DFT results

With SevenNet-l3i5 (machine-learned potential), we obtain for GaAlP2 (space group Cm) (-1.2% uniaxial strain along [010]) a volume of 20.7 Å³/atom. Calculations on ZrGeSi₄N₈ (space group Pm) with PET-OMat-S (machine-learned potential) yield a lowest optical phonon at the zone centre (negative if imaginary) of 74.38 cm⁻¹. Calculations on TaWMoRu (space group F4̄3m) with PBE yield a density of states within about 0.2 eV of the Fermi level of 0.790 states/eV per atom and a mean Fermi velocity of 3.850 10⁵ m/s. Calculations on L11 NiCu with PW91 (remark: doubtful) yield a density of states within about 0.2 eV of the Fermi level of 0.841 states/eV per atom. With LAK, we obtain for HfSnS₄ (space group P4̄m2) (remark: doubtful: it includes the strain energy of another functional's geometry) a formation energy of -0.88 eV/atom. With PBE, we obtain for Pb₂GeSiO₈ (space group Pm) (remark: doubtful: it includes the strain energy of another functional's geometry) a formation energy of -1.29 eV/atom. Calculations on rutile TiO2 (space group P42/mnm) (+3% uniaxial strain along [110]) with HSE06 yield a calculated band gap of 3.30 eV. Measurements on unstrained TiO2 (rutile, P42/mnm) find a band gap of 3.0 eV (bulk). Calculations on Ag2CeAs2 (space group P-3m1) with PET-OMat-S+D3(BJ) (machine-learned potential) yield a lowest optical phonon at the zone centre (negative if imaginary) of 78.81 cm⁻¹. Calculations on NdRh₂As₂ (space group P4/nmm) with WC yield a net magnetic moment of 0.69 μB/atom. With PBEsol, we obtain for YScAlN₃ (space group P3m1) (remark: doubtful: the gap is so narrow that the bands may be inverted) a mean electron effective mass of 0.27 m_e. Calculations on MgGeSb₂ (space group Pna2₁) (biaxial ε∥ = +1%, (001) plane) with PBEsol yield a hole mass (harmonic mean over directions) of 0.094 m_e, an energy relative to the unstrained cell of 1.541 meV/atom and a mean in-plane stress, positive in tension of 0.808 GPa. Calculations on KBiZr₂O₆ (space group P4/mmm) with HSE06@PBE yield a calculated smallest direct gap of 4.153 eV.